First-principles data

monoclinic As3 Br1 Hg2 (C2/c, #15) / r2SCAN with spin–orbit coupling (remark: The undoped crystal's own electrons and holes change the coefficient by 10 μV/K or more up to 10¹⁸ per cm³ at 900 K, and the second set's often at heavier doping and lower temperature too. Those values hang on the gap, and on giving electrons and holes the same relaxation time. r2SCAN usually makes a gap too narrow. HSE06 gives these bands a gap of 1.45 eV) / intrinsic Seebeck coefficient at 600 K with DOS scattering -749 μV/K / intrinsic Seebeck coefficient at 900 K with DOS scattering -535 μV/K
rock salt PbSe / r2SCAN with spin–orbit coupling (remark: The undoped crystal's own electrons and holes change the coefficient by 10 μV/K or more up to 10¹⁸ per cm³ at 300 K, up to 10¹⁹ at 600 K and up to 10²⁰ at 900 K, and the second set's often at heavier doping and lower temperature too. Those values hang on the gap, and on giving electrons and holes the same relaxation time. r2SCAN usually makes a gap too narrow. HSE06 gives these bands a gap of 0.14 eV) / intrinsic Seebeck coefficient at 300 K with DOS scattering -10 μV/K / intrinsic Seebeck coefficient at 600 K with DOS scattering -14 μV/K / intrinsic Seebeck coefficient at 900 K with DOS scattering -20 μV/K
orthorhombic Ge2 Ir1 Y1 (Immm, #71) / r2SCAN with spin–orbit coupling (remark: The undoped crystal's own electrons and holes change the coefficient by 10 μV/K or more up to 10²¹ per cm³ at 300 K, up to 10²¹ at 600 K and up to 10²¹ at 900 K, and the second set's often at heavier doping and lower temperature too. Those values, of which some even have their sign reversed, hang on the overlap, and on giving electrons and holes the same relaxation time. HSE06 gives these bands no gap) / intrinsic Seebeck coefficient at 300 K with DOS scattering -10 μV/K / intrinsic Seebeck coefficient at 600 K with DOS scattering -16 μV/K / intrinsic Seebeck coefficient at 900 K with DOS scattering -16 μV/K
tetragonal In2 S1 Sn1 (I-42d, #122) / r2SCAN with spin–orbit coupling (remark: The undoped crystal's own electrons and holes change the coefficient by 10 μV/K or more up to 10¹⁹ per cm³ at 300 K, up to 10²⁰ at 600 K and up to 10²⁰ at 900 K, and the second set's often at heavier doping and lower temperature too. Those values, of which some even have their sign reversed, hang on the gap, and on giving electrons and holes the same relaxation time. r2SCAN can close a real gap. HSE06 gives these bands a gap of 0.25 eV) / intrinsic Seebeck coefficient at 300 K with DOS scattering -21 μV/K / intrinsic Seebeck coefficient at 600 K with DOS scattering -12 μV/K / intrinsic Seebeck coefficient at 900 K with DOS scattering -11 μV/K